outward B diffusion at Ir(111), 1.7 at./nm² of B, subsurface-to-surface migration between the most stable sites, starting depth up to 2.15 Å | rev-vdW-DF2 (remark: not checked against measurements) | rate prefactor ν at 300 °C 9.6e+12 s⁻¹